Ba3GeO5 (R3m) was studied in r2SCAN, where its ⟨V_Bader⟩(Ba) equals 25.8 Å³, its ⟨V_Bader⟩(Ge) equals 8.6 Å³ and its ⟨V_Bader⟩(O) equals 17.6 Å³.